First-principles data

Calculations on the 2nd intermediate of H3PO4 with H3O⁺ cleaving the Si–N bond of Si(OH)F2–NHSiH3 (cluster model, silicon nitride) in aqueous solution (3 further explicit waters, etchant at 1 mol/L, its parts already together, associative path; at this point: adduct) with B3LYP-D4/C-PCM yield a silicon–nitrogen separation along the bond to the leaving group of 1.937 Å. Calculations on the intermediate in the aqueous cleavage of the Si-N bond of SiCl(OH)2-NHSiH3 (a cluster model of nitride with leftover Cl) by HF with HCl (3 further explicit waters, etchant at 1 mol/L, its parts already together, associative path; at this point: adduct) with B3LYP-D4/C-PCM yield a silicon–nitrogen separation along the bond to the leaving group of 1.923 Å, an interatomic distance between Si and F in the new bond of 1.625 Å and an angle between the newly bound group and the leaving group at the reaction center of 89 degrees. With B3LYP-D4/C-PCM, we obtain for TS3 (aq.) of Si-N bond hydrolysis in cluster SiF3-N(CH3)SiH3 modelling SiCN, water attack assisted by H3PO4 (3 further explicit waters, etchant at 1 mol/L, associative path; at this point: Si-O forms) a silicon–nitrogen separation along the bond to the leaving group of 1.939 Å, an abs(ν_imag) of 91 1/cm, a length of the forming Si–O bond of 2.782 Å and an entering group–reaction centre–leaving group angle of 91 degrees. Calculations on the third intermediate in the aqueous cleavage of the Si-N bond of SiCl(OH)2-NHSiH3 (a cluster model of nitride with leftover Cl) by F⁻ with NH4⁺ (3 further explicit waters, etchant at 1 mol/L, its parts already together, associative path; at this point: adduct) with B3LYP-D4/C-PCM yield a silicon–nitrogen separation along the bond to the leaving group of 1.968 Å, an interatomic distance between Si and F in the new bond of 1.636 Å and an angle between the newly bound group and the leaving group at the reaction center of 88 degrees. With B3LYP-D4/C-PCM, we obtain for the third transition state in the aqueous cleavage of the Si-N bond of Si(NH2)2-NH in the ring Si(NH2)2NH(SiH2NH)3 (a cluster model of silicon nitride) by acid hydrolysis with H3O⁺ (3 further explicit waters, etchant at 1 mol/L, associative path; at this point: 2 H transfers) a silicon–nitrogen separation along the bond to the leaving group of 1.749 Å and an abs(ν_imag) of 906 1/cm. With B3LYP-D4/C-PCM, we obtain for the third transition state (TS3) in the aqueous hydrolysis of the Si-N bond of the Si(NH2)2(OH)-NHSiH3 cluster model of silicon nitride (2 further explicit waters, in pure water, associative path; at this point: H transfer) a silicon–nitrogen separation along the bond to the leaving group of 2.022 Å and an abs(ν_imag) of 428 1/cm. With B3LYP-D4/C-PCM, we obtain for the fourth transition state in the aqueous cleavage of the Si-N bond of Si(NH2)2(OH)-NHSiH3 (a cluster model of silicon nitride) by water (6 further explicit waters, in pure water, associative path; at this point: H transfer) a silicon–nitrogen separation along the bond to the leaving group of 1.884 Å and an abs(ν_imag) of 933 1/cm. Calculations on intermediate 1 for Si-N scission in Si(NH2)2(OH)-NHSiH3 (Si3N4 cluster model) by aqueous HF2⁻ (4 further explicit waters, etchant at 1 mol/L, associative path; at this point: adduct) with B3LYP-D4/C-PCM yield a silicon–nitrogen separation along the bond to the leaving group of 1.736 Å, an interatomic distance between Si and F in the new bond of 1.728 Å and an angle between the newly bound group and the leaving group at the reaction center of 91 degrees. Calculations on the second transition state in the aqueous cleavage of the Si-N bond of Si(CH3)(NH2)2-NHSiH3 (a cluster model of SiCN) by H2F3⁻ (3 further explicit waters, etchant at 1 mol/L, associative path; at this point: 2 H transfers) with B3LYP-D4/C-PCM yield a silicon–nitrogen separation along the bond to the leaving group of 1.732 Å and an abs(ν_imag) of 710 1/cm.